First-principles data

RPBE+D4 predicts that substitutional Co (for Al) at the Al3Sc(111)‖BLG coincidence interface (1 solute per 0.87 nm², 3:16 surface-cell coincidence, twist 30°, graphene strain 1.8% and 1.8%) (remark: not checked against measurements; an idealized interface, with no sites tried inside the graphene) has an impurity segregation energy at the most favourable site with respect to a substitutional lattice site in bulk Al3Sc (negative = exothermic) of 0.48 eV.